Simulation summary

## Sr2GaRuO6(31-2) surface (C2/m)
r²SCAN results
surface energy per unit area: 1.35 J m⁻²

## Zr2N(210) surface (P42/mnm)
r²SCAN results
surface energy per unit area: 2.03 J m⁻²

## inverse spinel Mg2SnO4(211) surface (Imma)
r²SCAN results
surface energy per unit area: 1.53 J m⁻²

## Zr2Zn2In(201) surface (P4/mbm)
r²SCAN results
surface energy per unit area: 1.58 J m⁻²

## W2MnB2(310) surface (P4/mbm)
r²SCAN results
surface energy per unit area: 3.35 J m⁻²

## stannite Cu2CdSiTe4 (I-42m), (001) surface
r²SCAN results
remark: may be polar
surface energy per unit area: 0.84 J m⁻²

## ordered LiBa0.5Sr0.5H3(211) surface (Fm-3m)
r²SCAN results
surface energy per unit area: 0.69 J m⁻²

## Ag2HfTe3 (C2/m), (40-1) surface
r2SCAN+rVV10 results
surface energy per unit area: 0.36 J m⁻²

## Sm2Ir2Cd (Immm), (001) surface
r²SCAN results
surface energy per unit area: 1.33 J m⁻²

## Zr3Cu4Si2 (P-62m), (21-30) surface
r²SCAN results
surface energy per unit area: 2.10 J m⁻²

## BaCu4As2(0001) surface (R-3m)
r²SCAN results
surface energy per unit area: 0.84 J m⁻²

## In2TeS2 (I41md), (103) surface
r2SCAN+rVV10 results
surface energy per unit area: 0.61 J m⁻²

## Mg36TcIr17(101) surface (P4/mmm)
PBEsol results
surface energy per unit area: 1.29 J m⁻²

## Ba3Al3N5(100) surface (P-1)
r²SCAN results
surface energy per unit area: 0.64 J m⁻²

## RhSe2Cl7(10-2) surface (P21/c)
r2SCAN+rVV10 results
remark: perhaps lowered by a distortion
surface energy per unit area: 0.14 J m⁻²

## Ba8Ta7TcO16N8(001) surface (P4mm)
r²SCAN results
remark: may be polar
surface energy per unit area: 1.11 J m⁻²